Simulation summary

r²SCAN ΔSCF on r²SCAN+rVV10 geometries predicts that an N atom (in C4H13N2OZr; bonded to 2 C and Zr; accepting an H bond from O; one of 2 alike) of the adsorbed product of the step O-Zr(NMe2)3* + H2O → O-Zr(NMe2)2(OH)* + HNMe2 (earlier: Zr(NMe2)4 binds at O-H and loses NMe2 as HNMe2) on hydroxylated hexagonal La2O3(0001) with a surface OH concentration of 10.0 × 10¹⁴ cm⁻² (adsorption density 0.83 nm⁻²) (remark: its lab check passed, but had no case like this; one of several forms of this termination; the surface is metastable, as it has a lower form; the product may have lower forms; a little less sure, as it converged slowly) has a core-level N 1s binding energy (from the vacuum level of the adsorbate-free surface, calibrated to one measured line) of 400.88 eV.
PBEsol ΔSCF on r²SCAN+rVV10 geometries predicts that an N atom (bonded to 2 C and W) of intact adsorbed W(NtBu)2(NMe2)2 on bare Ru(0001) (coverage 0.63 per nm²) (remark: its lab check passed, but had no case like this; partly dissociated, with a bond stretched by over 18%; at best metastable, as a reacted form is lower) has a core-level N 1s binding energy (from the Fermi level, calibrated to one measured line) of 398.24 eV.
PBEsol ΔSCF on r²SCAN+rVV10 geometries predicts that an N atom (in C6H18N3Zr; bonded to 2 C and Zr; one of 3 alike) of the adsorbed product of the step Ge-H* + Zr(NMe2)4 → Ge-Zr(NMe2)3* + HNMe2 on Ge(100)-(2×1), with one H on each dimer atom (coverage 0.78 per nm²) (remark: its lab check passed, but had no case like this; the product may have lower forms) has a core-level N 1s binding energy (from the vacuum level of the adsorbate-free surface, calibrated to one measured line) of 403.06 eV.
r²SCAN ΔSCF on r²SCAN+rVV10 geometries predicts that an N atom (in C9H17N2Zr; bonded to 2 C and Zr) of the adsorbed product of the step O-H* + ZrCp(NMe2)3 → O-Zr(C5H5)(NMe2)2* + HNMe2 on hydroxyl-terminated bixbyite In2O3(111) with 3.4 bridging OH groups per square nanometer (adsorption density 0.56 nm⁻²) (remark: its lab check passed, but had no case like this; the product may have lower forms) has a core-level N 1s binding energy (from the vacuum level of the adsorbate-free surface, calibrated to one measured line) of 402.55 eV.
PBEsol ΔSCF on r²SCAN+rVV10 geometries gives a surface N atom (bonded to 3 Al, and to Ti of the adsorbate; 0.1 Å above the adsorbate-free surface's top heavy atom) beside the adsorbed product of the step TiCl4 → TiCl3* + Cl* on bare AlN(10-10) (coverage 1.08 per nm²) (remark: its lab check passed, but had no case like this; the product may have lower forms) a core-level N 1s binding energy (from the vacuum level of the adsorbate-free surface, calibrated to one measured line) of 401.67 eV and a core-level N 1s binding-energy shift (relative to the substrate's own line) of 0.31 eV.
PBEsol ΔSCF on r²SCAN+rVV10 geometries predicts that an N atom (in C8H19N2OW; bonded to C and W, and to Hf of the surface) of the adsorbed product of the step O-W(NtBu)2(NMe2)* + H2O → O-W(NtBu)2(OH)* + HNMe2 (earlier: W(NtBu)2(NMe2)2 binds at O-H and loses NMe2 as HNMe2) on hydroxylated (-111) surface of monoclinic HfO2 with 2.3 terminal and 2.3 bridging OH groups per nm² (adsorption density 0.76 nm⁻²) (remark: its lab check passed, but had no case like this; the product may have lower forms) has a core-level N 1s binding energy (from the vacuum level of the adsorbate-free surface, calibrated to one measured line) of 402.43 eV.
PBEsol ΔSCF on r²SCAN+rVV10 geometries gives an N atom (bonded to C and Ta) of intact adsorbed Ta(NtBu)(NEt2)3 on bare α-Al2O3(0001) (coverage 0.73 per nm²) (remark: its lab check passed, but had no case like this; partly dissociated, with a bond stretched by over 18%) a core-level N 1s binding energy (from the vacuum level of the adsorbate-free surface, calibrated to one measured line) of 402.46 eV.
PBEsol ΔSCF on r²SCAN+rVV10 geometries gives an N atom (in a molecule with no bond to the surface; bonded to 2 C and Ti; accepting an H bond from N; one of 4 alike) of intact adsorbed Ti(NMe2)4 on β-Si3N4(0001) surface with 6.0 NH2 and 6.0 NH groups per nm² (adsorption density 0.67 nm⁻²) (remark: its lab check passed, but had no case like this) a core-level N 1s binding energy (from the vacuum level of the adsorbate-free surface, calibrated to one measured line) of 402.32 eV and a core-level N 1s binding-energy shift (relative to the substrate's own line) of 1.77 eV.